First-principles data

| compound | space group | system | method | remark | result |
|---|---|---|---|---|---|
| amorphous Ru54W36N10 (a-Ru54W36N10) | - | amorphized by a melt-quench cycle | GGA-PBEsol | not fully relaxed; a learned potential made the glass | typical spacing between each nitrogen atom and the closest other nitrogen atom 2.82 angstrom; typical nearest-neighbor distance dNN from N sites to W atoms 2.03 angstrom; typical nearest-neighbor distance dNN from N sites to Ru atoms 2.06 angstrom; typical spacing between each tungsten atom and the closest other tungsten atom 2.75 angstrom; typical nearest-neighbor distance dNN from W sites to Ru atoms 2.55 angstrom; typical spacing between each ruthenium atom and the closest other ruthenium atom 2.56 angstrom |
| amorphous W72B18N10 (a-W72B18N10) | - | amorphized by a melt-quench cycle | GGA-PBEsol | a learned potential made the glass | typical spacing between each nitrogen atom and the closest other nitrogen atom 3.06 angstrom; typical nearest-neighbor distance dNN from N sites to B atoms 2.96 angstrom; typical nearest-neighbor distance dNN from N sites to W atoms 2.03 angstrom; typical spacing between each boron atom and the closest other boron atom 2.19 angstrom; typical nearest-neighbor distance dNN from B sites to W atoms 2.23 angstrom; typical spacing between each tungsten atom and the closest other tungsten atom 2.64 angstrom |
| IrAl | Pm-3m, No. 221 | randomly distributed N interstitials, 6.1 per 100 host lattice sites, initially placed at the site picked by a machine-learned interatomic potential | GGA-PBEsol | the interstitials may not be on their most stable site; many interstitials left their starting site | typical N–N NN distance 3.15 angstrom; typical interatomic distance from nitrogen to the closest aluminum atom 1.86 angstrom; typical interatomic distance from nitrogen to the closest iridium atom 2.00 angstrom; typical Al–Al NN distance 2.93 angstrom; typical interatomic distance from aluminum to the closest iridium atom 2.51 angstrom; typical Ir–Ir NN distance 2.91 angstrom |